DFT results

Compound & Space group & System & Functional & Remark & Result \\
\hline
FeTi & Pm-3m & - & GGA-PBEsol & doubtful & average DOS within approximately ±0.2 eV of the Fermi level 0.296 states/eV per atom \\
Li3Ga2 & R-3m & - & SCAN & - & average DOS within approximately ±0.2 eV of the Fermi level 0.176 states/eV per atom \\
Fe2PtPd & Pmmm & - & r2SCAN meta-GGA & - & average DOS within approximately ±0.2 eV of the Fermi level 0.591 states/eV per atom; average Fermi velocity 4.970 10⁵ m/s; degree of spin polarisation around E_F -52.10 %; highest spin magnetic moment among all atomic sites 3.183 Bohr magnetons \\
InBiS2 & P-6m2 & at 1.5 GPa & GGA-PBEsol & doubtful & average DOS within approximately ±0.2 eV of the Fermi level 0.238 states/eV per atom \\
TiTaCN & P4/mmm & - & GGA-PBEsol & - & average DOS within approximately ±0.2 eV of the Fermi level 0.340 states/eV per atom; average Fermi velocity 7.990 10⁵ m/s \\
Ta2WRu & P4/mmm & - & GGA-PBE & - & average DOS within approximately ±0.2 eV of the Fermi level 0.456 states/eV per atom \\
full-Heusler LiIrGa2 & - & - & PW91 & - & average DOS within approximately ±0.2 eV of the Fermi level 0.420 states/eV per atom; average Fermi velocity 7.633 10⁵ m/s \\
CaMnS3 & P6_3mc & - & DFT-LDA & doubtful & average DOS within approximately ±0.2 eV of the Fermi level 0.213 states/eV per atom; degree of spin polarisation around E_F -30.79 % \\
Ag5AuSn2 & Pmm2 & on the lattice of Ag5CuSn2 & GGA-PBE & - & average DOS within approximately ±0.2 eV of the Fermi level 0.288 states/eV per atom \\
WNbC & P3m1 & - & r2SCAN meta-GGA & - & average DOS within approximately ±0.2 eV of the Fermi level 0.350 states/eV per atom; average Fermi velocity 6.581 10⁵ m/s \\
Pt3Al & Pm-3m & on the lattice of Pt3In & PBEsol+SOC & - & average DOS within approximately ±0.2 eV of the Fermi level 0.710 states/eV per atom; average Fermi velocity 3.315 10⁵ m/s \\
CuSn8Sb & C222 & on the lattice of AuSn8Sb & DFT-LDA & doubtful & average DOS within approximately ±0.2 eV of the Fermi level 0.542 states/eV per atom \\